{"formula": "tetragonal BiLaLiH", "sg": "#129", "xc": "r2SCAN", "shortest La–H distance [angstrom]": 2.49, "shortest Li–Bi distance [angstrom]": 2.86}
{"formula": "tetragonal ZnPtIrTi", "sg": "#119", "xc": "r2SCAN", "average QTAIM charge of Ti [e]": 1.62, "average QTAIM charge of Ir [e]": -1.03, "average QTAIM charge of Pt [e]": -1.04, "average QTAIM charge of Zn [e]": 0.45}
{"formula": "YNi4Rh2", "sg": "I4/mmm", "xc": "r2SCAN", "yttrium 4d occupation number per atom": 2.3, "normalized first moment of the occupied Y 4d projected density of states about EF [eV]": -2.86, "nickel 3d occupation number per atom": 8.8, "normalized first moment of the occupied Ni 3d projected density of states about EF [eV]": -1.87, "rhodium 4d occupation number per atom": 8.3, "normalized first moment of the occupied Rh 4d projected density of states about EF [eV]": -3.10}
{"formula": "hexagonal Zn3AuRh2Zr3", "sg": "#189", "xc": "r2SCAN", "average volume per atom [Å³/atom]": 17.2}
{"formula": "rhombohedral Ir3SrSi7", "sg": "#167", "xc": "r2SCAN", "ρλ product along the least favorable axis [×10⁻¹⁶ Ω m²]": 54.4}
{"formula": "monoclinic AmMn4LaCa2O12", "sg": "#6", "xc": "r2SCAN+U", "lanthanum 5d occupation number per atom": 1.2, "normalized first moment of the occupied La 5d projected density of states about EF [eV]": -4.20, "lanthanum 4f occupation number per atom": 0.2, "normalized first moment of the occupied La 4f projected density of states about EF [eV]": -3.15, "manganese 3d occupation number per atom": 4.9, "normalized first moment of the occupied Mn 3d projected density of states about EF [eV]": -4.60}
{"formula": "Ca2MgIr2", "sg": "C2/c", "xc": "r2SCAN", "mean-field ordering temperature [K]": 119, "Weiss temperature [K]": 119, "magnon bandwidth W [meV]": 422}
{"formula": "Ca4GeSb", "sg": "C2/c", "xc": "r2SCAN", "μ0M [T]": 0.018, "spin polarization at EF [%]": -68}
{"formula": "cubic Al7Hf", "sg": "#225", "xc": "r2SCAN", "closest Al–Al contact distance [angstrom]": 2.86, "shortest Hf–Al distance [angstrom]": 2.86}
{"formula": "La2Rh5P2", "sg": "P4/mmm", "xc": "r2SCAN", "ε2^inter(0.5 eV)": 43, "ε2^inter(0.75 eV)": 41, "ε2^inter(1 eV)": 38, "ε2^inter(1.25 eV)": 39, "ε2^inter(1.5 eV)": 34, "ε2^inter(2 eV)": 19}
{"formula": "orthorhombic Al4IrY", "sg": "#51", "xc": "r2SCAN", "ratio of absorption cross-section to particle volume for a small sphere suspended in water at wavelengths of 400 to 700 nm [μm²/μm³]": 11, "ratio of absorption cross-section to particle volume for a small sphere suspended in water at wavelengths of 700 to 1350 nm [μm²/μm³]": 2.8}
{"formula": "C3H6BiN9O", "sg": "P21/c", "xc": "r2SCAN shifted to the HSE06 gap + spin-orbit coupling", "lowest photon energy with direct absorption coefficient α_dir ≥ 1 μm⁻¹ [eV]": 3.18, "theoretical optical absorption onset relative to Eg [eV]": 0.09, "lowest photon energy with direct absorption coefficient α_dir ≥ 10 μm⁻¹ [eV]": 3.35, "coefficient of direct absorption for 589 nm light [per μm]": 0.00, "ideal solar conversion efficiency of a 0.5 micron thick PV cell without phonon-assisted absorption [%]": 2.8}
{"formula": "tetragonal Ga2NiCo", "sg": "#123", "xc": "r2SCAN", "N(EF) [per eV per atom]": 0.35}
{"formula": "K2VTe3", "sg": "P-1", "xc": "r2SCAN+rVV10 shifted to the HSE06 gap", "n (λ = 589 nm, E at 32° to c)": 2.53, "index of refraction at 589 nm along a principal axis tilted 9° from a": 2.71, "index of refraction at 589 nm along a principal axis tilted 47° from b": 3.42}
{"formula": "Ra2AcAg5S6", "sg": "C2/m", "xc": "r2SCAN+rVV10", "average atomic basin volume of silver from Bader analysis [Å^3]": 19.9, "average atomic basin volume of radium from Bader analysis [Å^3]": 29.8, "average atomic basin volume of actinium from Bader analysis [Å^3]": 23.8, "average atomic basin volume of sulfur from Bader analysis [Å^3]": 26.9}
{"formula": "tetragonal TlAgPd2", "sg": "#123", "xc": "r2SCAN", "L* (CIELAB colour)": 83, "a* (CIELAB colour)": -2, "yellowness (b*)": 6, "chroma C*": 7}